Calculated properties

At the HSE06 level, the (Sb_Si–Se_Si) defect complex in diamond cubic elemental silicon (Fd-3m) (charge 0, spin 1/2, about C3v symmetry, nucleus: Sb with 3 Si at 2.54 to 2.55 Å, part of the defect, 3.94 Å from the atom with the most spin) (remark: probably depends on the cell's size) shows a quadrupole coupling eQVzz/h of ¹²¹Sb of 238 MHz, a field-gradient asymmetry η of 0.00, a net spin on the atom (in its Voronoi cell) of 0.007 electrons, a net s spin on the atom (in its PAW sphere) of 0.004 electrons, a net p spin on the atom (in its PAW sphere) of -0.001 electrons and a net d spin on the atom (in its PAW sphere) of 0.001 electrons.